Formula, Symmetry, Case, Method, Remark, Result
amorphous In-Ga-Zn oxide (In:Ga:Zn = 5:1:6), -, "Ga atom (bonded to 4 O at 1.82 to 1.89 Å), defect-free, quenched sample 4", LAK on r²SCAN geometries, such values missed their lab check; a learned potential made the glass, quadrupole coupling C_Q of ⁷¹Ga 9.1 MHz
a-InGaZnO4 (cooling rate 270 K/ps), -, "In atom (with a share of the trapped electrons; neighbours O at 2.17, 2.24, 2.25 and 2.55 Å; nearest metal In at 2.86 Å; 0.99 Å from the defect) at an O vacancy (charge 0; the missing O was bonded to 2 In and 1 Ga; nearest metals In at 1.0 Å, In at 2.2 Å, Ga at 2.9 Å, Ga at 3.4 Å and Zn at 3.7 Å)", LAK on r²SCAN geometries, "such values missed their lab check, which had only other elements; a learned potential made the glass; the structure isn't a minimum in HSE06", quadrupole coupling C_Q of ¹¹⁵In -234 MHz; field-gradient asymmetry η 0.36
hexagonal InLaNi, "P-62m, hexagonal", r2SCAN structure, LAK, -, mean Fermi velocity 3.47 ×10⁵ m/s
F interstitial in amorphous In-Ga-Zn-O (In:Ga:Zn = 4:1:1), -, "at a site where it rests at charge -1 as a fluoride ion, with F bonded to In at 2.16 Å, In at 2.27 Å, Zn at 2.41 Å, Fermi level at the conduction band minimum, against ½F2", HISS, a learned potential made the glass; not checked against measurements; one site in one model, formation energy (charge -1) -3.81 eV
diamond cubic Si, "Fd-3m, cubic", "H_i–Zn_Si complex, charge 0, spin 1/2, about C1 symmetry, nucleus: Si with 4 Si at 2.36 to 2.37 Å, 6.01 Å from the atom with the most spin", DD-PBE0 on HSE06 geometries, probably depends on the cell's size; the isotropic part lacks core polarization, isotropic ²⁹Si hyperfine coupling a -3.43 MHz; axial ²⁹Si hyperfine coupling b (A∥ = a + 2b) -4.17 MHz
crystalline CoCl2, R-3m, etch reaction CoCl2(s) + 2 CO(g) → CoCl2(CO)2(g), HSE06-D3(BJ)//r²SCAN+rVV10, only r2SCAN+rVV10 has a lab check's verdict; another spin state is close in energy, overall reaction energy per atom removed 1.16 eV
a shorted capacitor of tetragonal (P4mm) BaTiO3 (001) between V(001) electrodes, -, "16 cation planes thick, ending in TiO2 below and BaO above, bcc V strained to fit the film, abrupt single-domain model, polarized away from the top interface, reached by spontaneous reversal from the opposite polarity, at the interface that the polarization points away from", r²SCAN+rVV10, not checked against measurements; the electrode is strained by up to 5.9%, areal density of contacts from the film's O to the electrode's V 6.4 per nm²; shortest length of contacts from the film's O to the electrode's V 1.80 Å; mean length of contacts from the film's O to the electrode's V 1.80 Å; areal density of contacts from the film's Ba to the electrode's V 31.8 per nm²; shortest length of contacts from the film's Ba to the electrode's V 2.91 Å; mean length of contacts from the film's Ba to the electrode's V 3.52 Å
the reaction Al(CH3CH(CH2)CH3)2* + ScI3* → Al(CH3CH(CH2)CH3)2I* + ScI2* on Al/Sc-terminated Al3Sc(111), -, -, harmonic transition-state theory on r²SCAN+rVV10//rev-vdW-DF2, "the same calculation in rev-vdW-DF2 missed its lab check on barriers; an adsorbate has partly split; close to its periodic image, so may depend on the cell's size", "log10 of the backward rate constant in s⁻¹ (300 °C, per site at unit coverages) 7.5"